Computed values

formula & space group & method & result \\
\hline
Gd(SH)$_{2}$Cl & P2$_{1}$/m, no. 11 & r2SCAN+rVV10 & site-resolved magnetic moment (Gd) 6.99 Bohr magnetons \\
NpTe & Pm$\bar{3}$m, no. 221 & r2SCAN+rVV10 & site-resolved magnetic moment (Np) 4.26 Bohr magnetons; site-resolved magnetic moment (Te) -0.06 Bohr magnetons \\